orthorhombic SrSnO3(001) surface in Pnma, 8.6 Å film
functional: MACE-MPA-0 (machine-learned potential)
surface energy σ: 1.11 J/m^2

Y2SiSe(11-20) surface in R-3m, 8.1 Å film
functional: mBEEF
remark: doubtful: it includes the strain energy of another functional's geometry
surface energy σ: 1.21 J/m^2